Simulation summary

- MoSe2–WSe2–MoSe2 trilayer slab with atomic planes in the sequence AbA BcB CaC from bottom to top, atomic planes listed from the bottom, A/B/C for anions, layers strained to share one in-plane unit cell: HSE06 on r²SCAN+rVV10 geometries (remark: not checked against measurements) wavefunction weight on layer 2 from the bottom at the conduction band edge Ec 0.00 %, wavefunction weight on layer 3 from the bottom at the conduction band edge Ec 0.00 %